Computed values

Compound  Symmetry  Method  Result
cubic lutetium carbide Lu₄C₃  I-43d  r²SCAN  hole mass (harmonic mean over directions) 0.185 m_e
tetragonal cadmium mercury zinc selenide CdHgZn₂Se₄  P-42m  vdW-DF-cx  hole mass (harmonic mean over directions) 0.112 m_e
monoclinic ZnCdAs₂O₇  Cc  GGA-PBEsol  hole mass (harmonic mean over directions) 1.544 m_e; shear modulus (Hill average) 29.33 GPa; Young's modulus (Hill average) 79.75 GPa; highest zone-centre vibration of the computed cell 912.0 cm⁻¹; Poisson's ratio (Hill average) 0.359; longitudinal speed of sound in a polycrystal 5.077 km/s
FrAgCu2Te2  C2/m  GGA-PBEsol  hole mass (harmonic mean over directions) 0.442 m_e; shear modulus (Hill average) 7.43 GPa; Young's modulus (Hill average) 19.31 GPa; highest zone-centre vibration of the computed cell 286.3 cm⁻¹; Poisson's ratio (Hill average) 0.300; longitudinal speed of sound in a polycrystal 2.155 km/s